Formula & Symmetry & Case & Functional & Result \\
\hline
LiNbRhIn & F$\bar{4}$3m, #216 & on the lattice of LiNbRhAl & r²SCAN & VRH shear modulus G 92.69 GPa; Young's modulus (Voigt–Reuss–Hill average) 244.0 GPa; C11 301.2 GPa; C12 181.1 GPa; C44 124.0 GPa \\
Al$_{5}$SeS$_{4}$ & Immm, #71 & on the lattice of Sc5SeS4 & PET-OMAD-S (machine-learned potential) & VRH shear modulus G 23.86 GPa; Young's modulus (Voigt–Reuss–Hill average) 63.03 GPa; Voigt-Reuss-Hill Poisson ratio ν$_{VRH}$ 0.321; isotropic aggregate V$_{P}$ 5.282 km/s; polycrystalline transverse sound velocity 2.715 km/s; Debye temperature Θ$_{D}$ from the average sound velocity 348.4 K \\
SbB$_{3}$N$_{4}$ & Cm, #8 & - & rev-vdW-DF2 & VRH shear modulus G 43.51 GPa; Young's modulus (Voigt–Reuss–Hill average) 108.6 GPa; Voigt-Reuss-Hill Poisson ratio ν$_{VRH}$ 0.248; isotropic aggregate V$_{P}$ 5.853 km/s; polycrystalline transverse sound velocity 3.389 km/s; Debye temperature Θ$_{D}$ from the average sound velocity 495.9 K \\
SnO & Pnma, #62 & - & rev-vdW-DF2 & VRH shear modulus G 12.15 GPa; Young's modulus (Voigt–Reuss–Hill average) 29.87 GPa; Voigt-Reuss-Hill Poisson ratio ν$_{VRH}$ 0.229 \\